First-principles data

CuO<sub>4</sub>Zn<sub>3</sub> (space group C2/m) by DFT-LDA → density 7.128 g/cm3, mean nearest-neighbour (NN) spacing 2.010 Å, unit-cell parameter a 9.851 Å, lattice parameter b 2.895 Å, lattice parameter c 5.313 Å, conventional unit-cell parameter β 95.51 deg
ordered In<sub>0.75</sub>Ga<sub>0.25</sub>N (space group P6<sub>3</sub>mc), +2% biaxial strain in the (10-10) plane by DFT-LDA → strain energy per atom 8.914 meV atom⁻¹, avg. in-plane stress (+ = tension) 5.177 GPa
Cs<sub>2</sub>CuF<sub>6</sub> (space group Fm-3m), -1.5% biaxial strain in the (001) plane by GGA-PBEsol → net magnetization 0.11 μB per atom
AsNbP (space group Cm) by GGA-PBEsol → cell volume per atom 16.7 A^3/atom